{"formula": "ZnZr5ScSb", "sg": "Immm", "xc": "r2SCAN+rVV10", "mean energy for a set of vacant lattice sites [eV]": 1.80}
{"formula": "Hf3CuBe5", "sg": "P-62m", "xc": "r²SCAN", "mean energy for a set of vacant lattice sites [eV]": 2.20}
{"formula": "NbCoSi", "sg": "P-62m", "xc": "r²SCAN", "mean energy for a set of vacant lattice sites [eV]": 1.90}
{"formula": "Rh3RuNb4Ge4", "sg": "P-43m", "xc": "r²SCAN", "mean energy for a set of vacant lattice sites [eV]": 2.27}
{"formula": "Ru4Ca3Ge4", "sg": "I-43m", "xc": "r²SCAN", "mean energy for a set of vacant lattice sites [eV]": 1.91}
{"formula": "Ni3MoNbSi", "sg": "R3m", "xc": "r²SCAN", "mean energy for a set of vacant lattice sites [eV]": 2.33}
{"formula": "C54 NbSi2", "sg": "Fddd", "xc": "r²SCAN", "mean energy for a set of vacant lattice sites [eV]": 1.93}
{"formula": "CuZrSi", "sg": "Pnma", "xc": "r²SCAN", "mean energy for a set of vacant lattice sites [eV]": 2.13}
{"formula": "Al6AuLa", "sg": "P4/mmm", "xc": "r²SCAN", "mean energy for a set of vacant lattice sites [eV]": 0.77}
{"formula": "Al3FeTa2", "sg": "P63/mmc", "xc": "r²SCAN", "mean energy for a set of vacant lattice sites [eV]": 2.35}
{"formula": "Al3Ti4Si", "sg": "I4/mmm", "xc": "r²SCAN", "mean energy for a set of vacant lattice sites [eV]": 1.80}
{"formula": "Sc4NbGe3", "sg": "I4/mcm", "xc": "LDA", "mean energy for a set of vacant lattice sites [eV]": 1.94}
{"formula": "Be2Cu2CaSi", "sg": "Cmmm", "xc": "PBEsol", "mean energy for a set of vacant lattice sites [eV]": 1.43}
{"formula": "GaNi2Y4Ge4", "sg": "C2/m", "xc": "r²SCAN", "mean energy for a set of vacant lattice sites [eV]": 1.44}
{"formula": "Cu5Sc3", "sg": "P4/mmm", "xc": "r²SCAN", "mean energy for a set of vacant lattice sites [eV]": 1.39}
{"formula": "Zr2Fe3Al", "sg": "R-3m", "xc": "r²SCAN", "mean energy for a set of vacant lattice sites [eV]": 2.74}
{"formula": "Nb2Fe3Al", "sg": "P63/mmc", "xc": "r²SCAN", "mean energy for a set of vacant lattice sites [eV]": 2.77}
{"formula": "Ir2Mo", "sg": "Immm", "xc": "r²SCAN", "mean energy for a set of vacant lattice sites [eV]": 2.57}
{"formula": "Ir2Ru5V", "sg": "Amm2", "xc": "r²SCAN", "mean energy for a set of vacant lattice sites [eV]": 2.81}
{"formula": "RhRe", "sg": "Pbcm", "xc": "r²SCAN", "mean energy for a set of vacant lattice sites [eV]": 2.84}
{"formula": "C15 Al2Sc", "sg": "Fd-3m", "xc": "r²SCAN", "mean energy for a set of vacant lattice sites [eV]": 1.81}
{"formula": "Co4Zr3Si4", "sg": "Immm", "xc": "LDA", "mean energy for a set of vacant lattice sites [eV]": 2.25}
{"formula": "Y8GeSi7", "sg": "C2", "xc": "r²SCAN", "mean energy for a set of vacant lattice sites [eV]": 2.01}
{"formula": "ScHfZrAl", "sg": "Pmmm", "xc": "r²SCAN", "mean energy for a set of vacant lattice sites [eV]": 2.13}